DFT results

With GGA-PBE, we obtain for V$_2$Ta$_2$C$_3$N [Fmm2] an average DOS within approximately ±0.4 eV of the Fermi level of 0.790 states/eV per atom and a mixing enthalpy with respect to Pmm2 TaVN$_2$ and Pmm2 TaVC$_2$ of 1.881 meV per atom. Calculations on gallium replacing silicon in Mg$_2$GeSiO$_6$ [R3] (on 1 of 4 sublattice sites) with LDA (remark: doubtful: the moment doesn't fit the electron count, so bands are partly filled on this k-mesh) yield a total magnetization of the cell of 0.879 μ_B and a maximum local spin moment of 0.064 μ_B.